Computed values

| compound | system | functional | remark | result |
|---|---|---|---|---|
| bare Co(0001) | reaction CoCp(CO)2 → Co(C5H5)(CO)* + CO* (CoCp(CO)2 = dicarbonyl(cyclopentadienyl)cobalt), 0.84 nm² cell, gas at 10 Pa | transition-state theory on rev-vdW-DF2//r²SCAN+rVV10 | this method missed its lab check on sticking probabilities; with estimated vibrations | Arrhenius parameter E<sub>a</sub> for the rate constant from the adsorbed state at 250 °C 0.14 eV; lg(k/s⁻¹) for the reaction starting from the adsorbed state, 250 °C 11.9; log10 of the rate constant of the reverse reaction in s⁻¹ at 250 °C 8.7; log10 of the reaction probability per surface collision at 250 °C 0.0 |
| bare Cu(111) | reaction [C5H7O2]* + Ru(PhEt)(Et-chd) → [C5H7O2]Ru(PhEt)* + Et-chd (Ru(PhEt)(Et-chd) = (1-ethyl-1,4-cyclohexadiene)(ethylbenzene)ruthenium) at a full inhibitor layer of acetylacetone (enol) (bound by Hacac → C5H7O2* + ½ H2; 2.7 per nm²), 1.48 nm² cell, gas at 10 Pa | transition-state theory on r²SCAN+rVV10 | not checked against measurements; from a constrained structure, not a true saddle; the true top may be higher; with estimated vibrations | Arrhenius parameter E<sub>a</sub> for the rate constant from the adsorbed state at 250 °C 1.79 eV; log₁₀ of the Arrhenius prefactor for the surface reaction starting from the adsorbed state, in s⁻¹, at 250 °C 15.9; lg(k/s⁻¹) for the reaction starting from the adsorbed state, 250 °C -1.4; log10 of the reaction probability per surface collision at 250 °C -14.8 |
| bare W(110) surface | reaction Mo(MeCp)(CO)2(NO) → O* + C8H7MoNO2* (Mo(MeCp)(CO)2(NO) = dicarbonyl(methylcyclopentadienyl)(nitrosyl)molybdenum) at a full inhibitor layer of butanethiol (bound by BuSH → C4H9S* + ½ H2; 6.1 per nm²), 1.48 nm² cell, gas at 10 Pa | transition-state theory on rev-vdW-DF2//r²SCAN+rVV10 | not checked against measurements; a structure isn't fully relaxed; from a constrained structure, not a true saddle; the inhibitors move aside, over an unknown barrier; with estimated vibrations | Arrhenius parameter E<sub>a</sub> for the rate constant from the adsorbed state at 250 °C 5.17 eV; lg(k/s⁻¹) for the reaction starting from the adsorbed state, 250 °C -40.9; log10 of the reaction probability per surface collision at 250 °C -56.2 |
| wurtzite CoO(0001) with 5.7 bridging OH per nm² (a model of cobalt's native oxide) | reaction Ru(EtCp)2 → C14H17Ru* + H* (by C-H scission, and then H2O leaves to the gas; Ru(EtCp)2 = bis(ethylcyclopentadienyl)ruthenium) at a full inhibitor layer of (dimethylamino)trimethylsilane (bound by SiMe3(NMe2) + H* → SiC3H9* + C2H7N; 2.8 per nm²), less one molecule per cell,, 1.40 nm² cell, gas at 10 Pa | transition-state theory on r²SCAN+rVV10 | not checked against measurements; with estimated vibrations | Arrhenius parameter E<sub>a</sub> for the rate constant from the adsorbed state at 250 °C 0.69 eV; log₁₀ of the Arrhenius prefactor for the surface reaction starting from the adsorbed state, in s⁻¹, at 250 °C 12.6; lg(k/s⁻¹) for the reaction starting from the adsorbed state, 250 °C 5.9; log10 of the rate constant of the reverse reaction in s⁻¹ at 250 °C 11.7; Arrhenius activation energy for product desorption into the gas phase at 250 °C 0.70 eV; log₁₀ of the Arrhenius prefactor for desorption of the gaseous reaction product, in s⁻¹, at 250 °C 17.1 |
| bare Rh(111) | reaction Hf(NMe2)4 → C8H23HfN4* + H* (by C-H scission; Hf(NMe2)4 = tetrakis(dimethylamido)hafnium) at a full inhibitor layer of (dimethylamino)trimethylsilane (bound by SiMe3(NMe2) → SiC5H14N* + ½ H2; 2.0 per nm²), less one molecule per cell,, 0.99 nm² cell, gas at 10 Pa | transition-state theory on rev-vdW-DF2//r²SCAN+rVV10 | not checked against measurements; its electronic state is in doubt; r2SCAN+rVV10's magnetism here may be an artefact; with estimated vibrations | Arrhenius parameter E<sub>a</sub> for the rate constant from the adsorbed state at 250 °C 0.25 eV; lg(k/s⁻¹) for the reaction starting from the adsorbed state, 250 °C 6.1; log10 of the rate constant of the reverse reaction in s⁻¹ at 250 °C 6.8; log10 of the reaction probability per surface collision at 250 °C -4.3 |
| amorphous Al<sub>2</sub>O<sub>3</sub> with 7.2 OH/nm² | reaction O-H* + Ru(acac)2(CO)2 → O-Ru(acac)(CO)2* + Hacac (Ru(acac)2(CO)2 = bis(acetylacetonato)dicarbonylruthenium), 2.22 nm² cell, gas at 10 Pa | transition-state theory on HSE06-D3(BJ)//r²SCAN+rVV10 | r2SCAN+rVV10 missed its lab check on sticking probabilities; one patch of a glass that a learned potential made; the slab has a lower form | Arrhenius parameter E<sub>a</sub> for the rate constant from the adsorbed state at 250 °C 1.66 eV; lg(k/s⁻¹) for the reaction starting from the adsorbed state, 250 °C -1.8; log10 of the rate constant of the reverse reaction in s⁻¹ at 250 °C 7.1; log10 of the reaction probability per surface collision at 250 °C -9.4 |
| amorphous HfO<sub>2</sub> with 6.7 OH/nm² | reaction O-H* + Mo(NtBu)2(NMe2)2 → O-Mo(NtBu)2(NMe2)* + HNMe2 (Mo(NtBu)2(NMe2)2 = bis(tert-butylimido)bis(dimethylamido)molybdenum), 2.39 nm² cell, gas at 10 Pa | transition-state theory on rev-vdW-DF2//r²SCAN+rVV10 | this method missed its lab check on sticking probabilities; one patch of a glass that a learned potential made | Arrhenius parameter E<sub>a</sub> for the rate constant from the adsorbed state at 250 °C 0.10 eV; lg(k/s⁻¹) for the reaction starting from the adsorbed state, 250 °C 12.4; log10 of the rate constant of the reverse reaction in s⁻¹ at 250 °C 6.7; log10 of the reaction probability per surface collision at 250 °C -0.7 |
| amorphous Si<sub>3</sub>N<sub>4</sub> with 4.3 NH<sub>2</sub> and 4.3 NH per 100 Å² of surface | reaction [C8H17O3P]H* + HfCl4 → [C8H17O3P]HfCl3* + HCl at a full inhibitor layer of octylphosphonic acid (bound by OctPO3H2 + NH2* → PC8H18O3* + NH3; 4.3 per nm²), 1.16 nm² cell, gas at 10 Pa | transition-state theory on r²SCAN+rVV10 | not checked against measurements; from a constrained structure, not a true saddle; its edge-sharing tetrahedra may be unusually reactive; one patch of a glass that a learned potential made; the slab has a lower form; the top may be a constrained point on the way into the layer; with estimated vibrations | Arrhenius parameter E<sub>a</sub> for the rate constant from the adsorbed state at 250 °C 1.49 eV; log₁₀ of the Arrhenius prefactor for the surface reaction starting from the adsorbed state, in s⁻¹, at 250 °C 11.1; lg(k/s⁻¹) for the reaction starting from the adsorbed state, 250 °C -3.2; log10 of the reaction probability per surface collision at 250 °C -16.6 |